crystal; theory; remark; log₁₀ of the concentration of compensating charges in cm⁻³
Ge grown at 900 °C and doped with Ga to 10^16 cm⁻³; VASP (PBEsol); an upper limit; 12